First-principles data

Q: What does PBEsol give for Bi diffusion along the coincidence interface of Cu(111) with bcc Ta(110) (matched at 14:10 surface cells, rotated by 10.2°, Ta strained by 3.1% and -2.7%) (remark: the same calculation in r2SCAN missed its lab check; an idealized interface)?
A: The energy of the substitutional Bi above the most stable state of Bi there is 0.00 eV and the energy of the pair of substitutional Bi and a vacancy on Cu sites above the most stable state of Bi there is 0.06 eV.